Simulation summary

C$_{2}$H$_{7}$N$_{7}$O$_{3}$ (space group Fdd2) | r2SCAN+rVV10 shifted to the HSE06 gap | photon energy at which the direct absorption coefficient reaches 1 μm⁻¹: 5.12 eV | calculated absorption onset energy minus bandgap: 0.13 eV | photon energy at which the direct absorption coefficient reaches 10 μm⁻¹: 5.62 eV | α$_{dir}$(589 nm): 0.00 per μm | η$_{max}$ of an ideal 0.5 μm thick solar cell (direct transitions only): 0.0 %
C4H7K3O12P2 (space group P-1) | r2SCAN+rVV10 shifted to the HSE06 gap | photon energy at which the direct absorption coefficient reaches 1 μm⁻¹: 7.18 eV | calculated absorption onset energy minus bandgap: 0.31 eV | photon energy at which the direct absorption coefficient reaches 10 μm⁻¹: 7.84 eV | α$_{dir}$(589 nm): 0.00 per μm | η$_{max}$ of an ideal 0.5 μm thick solar cell (direct transitions only): 0.0 %
BaZnOSe (space group P63mc) | r2SCAN shifted to the HSE06 gap | photon energy at which the direct absorption coefficient reaches 1 μm⁻¹: 3.09 eV | calculated absorption onset energy minus bandgap: 0.01 eV | photon energy at which the direct absorption coefficient reaches 10 μm⁻¹: 3.48 eV | α$_{dir}$(589 nm): 0.00 per μm | η$_{max}$ of an ideal 0.5 μm thick solar cell (direct transitions only): 3.6 %
NiMgF$_{4}$ (space group I4$_{1}$md) | r2SCAN+U shifted to the HSE06 gap | photon energy at which the direct absorption coefficient reaches 1 μm⁻¹: 6.50 eV | calculated absorption onset energy minus bandgap: 0.14 eV | photon energy at which the direct absorption coefficient reaches 10 μm⁻¹: 7.92 eV | α$_{dir}$(589 nm): 0.00 per μm | η$_{max}$ of an ideal 0.5 μm thick solar cell (direct transitions only): 0.0 %
C$_{8}$H$_{24}$Ge$_{4}$MnN$_{2}$S$_{10}$ (space group I$\bar{4}$) | r2SCAN+rVV10 shifted to the HSE06 gap | photon energy at which the direct absorption coefficient reaches 1 μm⁻¹: 3.46 eV | calculated absorption onset energy minus bandgap: 0.07 eV | photon energy at which the direct absorption coefficient reaches 10 μm⁻¹: 4.01 eV | α$_{dir}$(589 nm): 0.00 per μm | η$_{max}$ of an ideal 0.5 μm thick solar cell (direct transitions only): 1.0 %
AgSeF$_{5}$ (space group Cc) | r2SCAN shifted to the HSE06 gap | photon energy at which the direct absorption coefficient reaches 1 μm⁻¹: 5.65 eV | calculated absorption onset energy minus bandgap: 0.14 eV | photon energy at which the direct absorption coefficient reaches 10 μm⁻¹: 6.23 eV | α$_{dir}$(589 nm): 0.00 per μm | η$_{max}$ of an ideal 0.5 μm thick solar cell (direct transitions only): 0.0 %
TiPb$_{3}$O$_{5}$ (space group P2$_{1}$) | r2SCAN shifted to the HSE06 gap | photon energy at which the direct absorption coefficient reaches 1 μm⁻¹: 3.88 eV | calculated absorption onset energy minus bandgap: 0.32 eV | photon energy at which the direct absorption coefficient reaches 10 μm⁻¹: 4.12 eV | α$_{dir}$(589 nm): 0.00 per μm | η$_{max}$ of an ideal 0.5 μm thick solar cell (direct transitions only): 0.1 %
Nb$_{3}$LaO$_{9}$ (space group P2$_{1}$/m) | r2SCAN shifted to the HSE06 gap | photon energy at which the direct absorption coefficient reaches 1 μm⁻¹: 4.16 eV | calculated absorption onset energy minus bandgap: 0.13 eV | photon energy at which the direct absorption coefficient reaches 10 μm⁻¹: 4.37 eV | α$_{dir}$(589 nm): 0.00 per μm | η$_{max}$ of an ideal 0.5 μm thick solar cell (direct transitions only): 0.0 %
RhCdCsBr$_{6}$ (space group P312) | r2SCAN+rVV10 shifted to the HSE06 gap | photon energy at which the direct absorption coefficient reaches 1 μm⁻¹: 3.21 eV | calculated absorption onset energy minus bandgap: 0.01 eV | photon energy at which the direct absorption coefficient reaches 10 μm⁻¹: 3.31 eV | α$_{dir}$(589 nm): 0.00 per μm | η$_{max}$ of an ideal 0.5 μm thick solar cell (direct transitions only): 2.7 %
V$_{3}$Bi$_{3}$Sr$_{2}$O$_{14}$ (space group P$\bar{1}$) | r2SCAN shifted to the HSE06 gap | photon energy at which the direct absorption coefficient reaches 1 μm⁻¹: 4.30 eV | calculated absorption onset energy minus bandgap: 0.13 eV | photon energy at which the direct absorption coefficient reaches 10 μm⁻¹: 4.49 eV | α$_{dir}$(589 nm): 0.00 per μm | η$_{max}$ of an ideal 0.5 μm thick solar cell (direct transitions only): 0.0 %
NaMoO$_{6}$I (space group P2$_{1}$) | r2SCAN shifted to the HSE06 gap | photon energy at which the direct absorption coefficient reaches 1 μm⁻¹: 4.10 eV | calculated absorption onset energy minus bandgap: 0.44 eV | photon energy at which the direct absorption coefficient reaches 10 μm⁻¹: 4.77 eV | α$_{dir}$(589 nm): 0.00 per μm | η$_{max}$ of an ideal 0.5 μm thick solar cell (direct transitions only): 0.0 %
NaBiSi2O6 (space group C2/c) | r2SCAN shifted to the HSE06 gap | photon energy at which the direct absorption coefficient reaches 1 μm⁻¹: 5.14 eV | calculated absorption onset energy minus bandgap: 0.03 eV | photon energy at which the direct absorption coefficient reaches 10 μm⁻¹: 5.60 eV | α$_{dir}$(589 nm): 0.00 per μm | η$_{max}$ of an ideal 0.5 μm thick solar cell (direct transitions only): 0.0 %
LaInO3 (space group P63cm) | r2SCAN shifted to the HSE06 gap | photon energy at which the direct absorption coefficient reaches 1 μm⁻¹: 3.95 eV | calculated absorption onset energy minus bandgap: 0.31 eV | photon energy at which the direct absorption coefficient reaches 10 μm⁻¹: 4.48 eV | α$_{dir}$(589 nm): 0.00 per μm | η$_{max}$ of an ideal 0.5 μm thick solar cell (direct transitions only): 0.1 %
PbBaSi$_{2}$O$_{6}$ (space group Cmcm) | r2SCAN shifted to the HSE06 gap with spin–orbit coupling | photon energy at which the direct absorption coefficient reaches 1 μm⁻¹: 5.42 eV | calculated absorption onset energy minus bandgap: 0.49 eV | photon energy at which the direct absorption coefficient reaches 10 μm⁻¹: 5.59 eV | α$_{dir}$(589 nm): 0.00 per μm | η$_{max}$ of an ideal 0.5 μm thick solar cell (direct transitions only): 0.0 %
C$_{9}$H$_{11}$AlN$_{2}$ (space group C2/m) | r2SCAN+rVV10 shifted to the HSE06 gap | photon energy at which the direct absorption coefficient reaches 1 μm⁻¹: 3.95 eV | calculated absorption onset energy minus bandgap: 0.11 eV | photon energy at which the direct absorption coefficient reaches 10 μm⁻¹: 4.02 eV | α$_{dir}$(589 nm): 0.00 per μm | η$_{max}$ of an ideal 0.5 μm thick solar cell (direct transitions only): 0.0 %
BaMg$_{2}$As$_{2}$O$_{8}$ (space group R$\bar{3}$) | r2SCAN shifted to the HSE06 gap | photon energy at which the direct absorption coefficient reaches 1 μm⁻¹: 6.36 eV | calculated absorption onset energy minus bandgap: 0.61 eV | photon energy at which the direct absorption coefficient reaches 10 μm⁻¹: 6.71 eV | α$_{dir}$(589 nm): 0.00 per μm | η$_{max}$ of an ideal 0.5 μm thick solar cell (direct transitions only): 0.0 %